DFT results

AgCuPtO4 (C2/m) was studied in r²SCAN, where its K/μ equals 3.92, its longitudinal sound velocity equals 4.76 km/s, its transverse wave speed cT equals 2.08 km/s, its mean sound velocity vm equals 2.35 km/s, its characteristic Debye temperature Θ equals 305 K and its glass limit of κ_lat equals 0.95 W/mK. monazite-type NdAsO4 was studied in r²SCAN, where its K/μ equals 2.16, its longitudinal sound velocity equals 5.63 km/s, its transverse wave speed cT equals 3.01 km/s, its mean sound velocity vm equals 3.37 km/s, its characteristic Debye temperature Θ equals 423 K and its glass limit of κ_lat equals 1.2 W/mK. Within r2SCAN+rVV10, SrCaMgAs2 (Cmc21) is found to have a K/μ of 1.46, a longitudinal sound velocity of 4.78 km/s, a transverse wave speed cT of 2.86 km/s, a mean sound velocity vm of 3.17 km/s, a characteristic Debye temperature Θ of 317 K and a glass limit of κ_lat of 0.66 W/mK. Mg2Ge2As3P (C2) was studied in r²SCAN, where its K/μ equals 2.03, its longitudinal sound velocity equals 5.15 km/s, its transverse wave speed cT equals 2.81 km/s, its mean sound velocity vm equals 3.13 km/s, its characteristic Debye temperature Θ equals 324 K and its glass limit of κ_lat equals 0.72 W/mK. Within r²SCAN, orthorhombic LiGaS2 is found to have a K/μ of 1.95, a longitudinal sound velocity of 5.23 km/s, a transverse wave speed cT of 2.88 km/s, a mean sound velocity vm of 3.21 km/s, a characteristic Debye temperature Θ of 352 K and a glass limit of κ_lat of 0.83 W/mK. Within r²SCAN, SmCoGe (Pnma) (remark: metallic, and in good metals electrons carry most of the heat) is found to have a K/μ of 1.32, a longitudinal sound velocity of 4.00 km/s, a transverse wave speed cT of 2.45 km/s, a mean sound velocity vm of 2.71 km/s, a characteristic Debye temperature Θ of 305 K and a glass limit of κ_lat of 0.71 W/mK. Within r²SCAN, LaMg3Ag2 (P6/mmm) (remark: metallic, and in good metals electrons carry most of the heat) is found to have a K/μ of 2.34, a longitudinal sound velocity of 4.05 km/s, a transverse wave speed cT of 2.12 km/s, a mean sound velocity vm of 2.37 km/s, a characteristic Debye temperature Θ of 247 K and a glass limit of κ_lat of 0.57 W/mK. HfPtAl2 (Cmcm) was studied in r²SCAN (remark: metallic, and in good metals electrons carry most of the heat), where its K/μ equals 2.15, its longitudinal sound velocity equals 4.88 km/s, its transverse wave speed cT equals 2.62 km/s, its mean sound velocity vm equals 2.92 km/s, its characteristic Debye temperature Θ equals 339 K and its glass limit of κ_lat equals 0.86 W/mK. Within r2SCAN+rVV10, RbAs2S4 (P-1) is found to have a K/μ of 1.36, a longitudinal sound velocity of 3.15 km/s, a transverse wave speed cT of 1.92 km/s, a mean sound velocity vm of 2.12 km/s, a characteristic Debye temperature Θ of 216 K and a glass limit of κ_lat of 0.46 W/mK. Within r²SCAN, TaZn2Al (P4/mmm) (remark: metallic, and in good metals electrons carry most of the heat) is found to have a K/μ of 1.53, a longitudinal sound velocity of 5.36 km/s, a transverse wave speed cT of 3.17 km/s, a mean sound velocity vm of 3.51 km/s, a characteristic Debye temperature Θ of 425 K and a glass limit of κ_lat of 1.1 W/mK. CsSO3F (P21/c) was studied in r²SCAN, where its K/μ equals 2.12, its longitudinal sound velocity equals 2.88 km/s, its transverse wave speed cT equals 1.55 km/s, its mean sound velocity vm equals 1.73 km/s, its characteristic Debye temperature Θ equals 194 K and its glass limit of κ_lat equals 0.47 W/mK. Within r²SCAN, Ru5AlSi4 (P4/mmm) (remark: metallic, and in good metals electrons carry most of the heat) is found to have a K/μ of 2.46, a longitudinal sound velocity of 6.92 km/s, a transverse wave speed cT of 3.55 km/s, a mean sound velocity vm of 3.98 km/s, a characteristic Debye temperature Θ of 511 K and a glass limit of κ_lat of 1.4 W/mK. La2RhS (Cmcm) was studied in r2SCAN+rVV10 (remark: metallic, and in good metals electrons carry most of the heat), where its K/μ equals 2.62, its longitudinal sound velocity equals 4.24 km/s, its transverse wave speed cT equals 2.13 km/s, its mean sound velocity vm equals 2.39 km/s, its characteristic Debye temperature Θ equals 245 K and its glass limit of κ_lat equals 0.56 W/mK. Within r²SCAN, Sr3Mg4Au4 (Immm) (remark: metallic, and in good metals electrons carry most of the heat) is found to have a K/μ of 2.44, a longitudinal sound velocity of 3.31 km/s, a transverse wave speed cT of 1.71 km/s, a mean sound velocity vm of 1.91 km/s, a characteristic Debye temperature Θ of 194 K and a glass limit of κ_lat of 0.44 W/mK. Pd9In2Ga (P4/mmm) was studied in r²SCAN (remark: metallic, and in good metals electrons carry most of the heat), where its K/μ equals 4.43, its longitudinal sound velocity equals 4.38 km/s, its transverse wave speed cT equals 1.83 km/s, its mean sound velocity vm equals 2.06 km/s, its characteristic Debye temperature Θ equals 246 K and its glass limit of κ_lat equals 0.72 W/mK. Bi3GaS6 (Cmc2_1) was studied in r2SCAN+rVV10, where its K/μ equals 3.01, its longitudinal sound velocity equals 3.80 km/s, its transverse wave speed cT equals 1.82 km/s, its mean sound velocity vm equals 2.05 km/s, its characteristic Debye temperature Θ equals 211 K and its glass limit of κ_lat equals 0.49 W/mK. Ca2TaN3 (Cmc2_1) was studied in r²SCAN, where its K/μ equals 1.81, its longitudinal sound velocity equals 5.98 km/s, its transverse wave speed cT equals 3.37 km/s, its mean sound velocity vm equals 3.75 km/s, its characteristic Debye temperature Θ equals 461 K and its glass limit of κ_lat equals 1.2 W/mK. Within r²SCAN, Ag2TeSeS2 (Cc) is found to have a K/μ of 2.39, a longitudinal sound velocity of 2.82 km/s, a transverse wave speed cT of 1.46 km/s, a mean sound velocity vm of 1.64 km/s, a characteristic Debye temperature Θ of 168 K and a glass limit of κ_lat of 0.38 W/mK. Within r2SCAN+rVV10, HfSbS4 (C2/m) (remark: metallic, and in good metals electrons carry most of the heat) is found to have a K/μ of 1.57, a longitudinal sound velocity of 3.59 km/s, a transverse wave speed cT of 2.11 km/s, a mean sound velocity vm of 2.34 km/s, a characteristic Debye temperature Θ of 244 K and a glass limit of κ_lat of 0.53 W/mK. Within r2SCAN+rVV10, C20H24N6NiO4 (P-1) is found to have a K/μ of 2.94, a longitudinal sound velocity of 3.57 km/s, a transverse wave speed cT of 1.73 km/s, a mean sound velocity vm of 1.94 km/s, a characteristic Debye temperature Θ of 279 K and a glass limit of κ_lat of 0.91 W/mK. Within r²SCAN, TiCuGeAs (P4/nmm) (remark: metallic, and in good metals electrons carry most of the heat) is found to have a K/μ of 1.75, a longitudinal sound velocity of 5.54 km/s, a transverse wave speed cT of 3.16 km/s, a mean sound velocity vm of 3.51 km/s, a characteristic Debye temperature Θ of 422 K and a glass limit of κ_lat of 1.1 W/mK. Within r²SCAN, Zr4CuN2 (Cmcm) (remark: metallic, and in good metals electrons carry most of the heat) is found to have a K/μ of 1.74, a longitudinal sound velocity of 6.70 km/s, a transverse wave speed cT of 3.83 km/s, a mean sound velocity vm of 4.25 km/s, a characteristic Debye temperature Θ of 510 K and a glass limit of κ_lat of 1.3 W/mK. Ca2AuSi2 (C2/m) was studied in r²SCAN (remark: metallic, and in good metals electrons carry most of the heat), where its K/μ equals 1.31, its longitudinal sound velocity equals 4.26 km/s, its transverse wave speed cT equals 2.62 km/s, its mean sound velocity vm equals 2.89 km/s, its characteristic Debye temperature Θ equals 306 K and its glass limit of κ_lat equals 0.67 W/mK. eringaite (Ca3Sc2Si3O12) was studied in r²SCAN, where its K/μ equals 1.77, its longitudinal sound velocity equals 8.47 km/s, its transverse wave speed cT equals 4.81 km/s, its mean sound velocity vm equals 5.34 km/s, its characteristic Debye temperature Θ equals 705 K and its glass limit of κ_lat equals 2.0 W/mK.